DFT results

[WC] cubic Ni7Al (Fm-3m, cubic): density of states N(E) averaged over approximately EF ± 0.4 eV = 1.300 states/eV per atom, spin polarisation near the Fermi level = -36.24 %, largest local magnetic moment (spin contribution) = 0.465 Bohr magnetons
[r²SCAN] tetragonal Ge11Si (P-4m2, tetragonal): lattice constant a = 4.001 Å, lattice constant c = 16.91 Å
[optB86b-vdW] tetragonal Mg3Ge2 (P4_32_12, tetragonal): density of states N(E) averaged over approximately EF ± 0.4 eV = 0.321 states/eV per atom
[GGA-PBEsol] tetragonal Ti2Al (I4/mmm, tetragonal): density of states N(E) averaged over approximately EF ± 0.4 eV = 0.911 states/eV per atom
[r²SCAN] rhombohedral CaSnO3 (calcium metastannate) (R-3, rhombohedral), (10-11) surface, 4.5 Å film: γ_surf = 1.06 J/m^2
[r²SCAN] monoclinic PbCdOCl2(010) surface (P2_1/c, monoclinic), 12.0 Å film: electron affinity (EA) = 3.36 eV
[CAM-B3LYP] BiVO4 (C2), Pb substituting for Bi, 1 in 4 (remark: doubtful): computed largest energy gap near the Fermi level = 4.099 eV
[r2SCAN+rVV10] half-Heusler ZrNiGe (F-43m), (110) surface, 10.3 Å film: vacuum work function = 4.00 eV
[BEEF-vdW] tetragonal Sc10HfZrAg8 (I4/mmm, tetragonal) (remark: doubtful: it includes the strain energy of another functional's geometry): excess enthalpy over a mechanical mixture of P4/mmm Sc5HfAg4 and P4/mmm Sc5ZrAg4 = 0.401 meV per atom
[r2SCAN+rVV10] rhombohedral RuTlF6 (R-3, rhombohedral), Ti-on-Ru substitution, 1 in 4: energy of substitution = -6.48 eV
[GGA-PBEsol] rhombohedral Ba6Pt2PdAu (R3, rhombohedral), Mn-on-Pt substitution (site 1 of 2), 1 in 6: energy of substitution = 3.42 eV
[r²SCAN] tetragonal MgTiNi (P4/nmm, tetragonal), neutral Ni on the Ti site, 24-atom cell: average displacement of first-nearest-neighbor atoms away from the defect site = -0.043 Å, largest displacement of a host atom = 0.144 Å
[AK13] zinc-blende BeSe (F-43m): computed energy gap = 4.26 eV; vs experimental value: band gap 4.0 eV
[MACE-MPA-0 (machine-learned potential)] monoclinic Y6Zn5Sn (C2/m, monoclinic), In-on-Zn substitution (site 2 of 3), 1 in 10: energy of substitution = -0.28 eV
[PET-OMat-S+D3(BJ) (machine-learned potential)] orthorhombic InAl3N4 (Amm2, orthorhombic), neutral Al vacancy defect (site 1 of 2), 32-atom cell, from the pure elements: formation energy = 9.20 eV
[PBEsol+DMFT] MnFe3Co (Cmmm), (010) surface, 9.9 Å film: largest long-lived d-shell local moment in the paramagnetic state = 2.501 Bohr magnetons, maximum equal-time d-shell moment = 2.741 Bohr magnetons